First-principles data

| compound | symmetry | case | method | remark | ε(+1/0) − E_v [eV] | E_c − ε(+1/0) [eV] |
|---|---|---|---|---|---|---|
| anatase titanium dioxide | I4_1/amd, no. 141 | Na_{i} center | DD-RSH-CAM + a hydrogenic model with r²SCAN's band mass | a lower state may be missing; this method missed its lab check | 4.66 | 0.00 |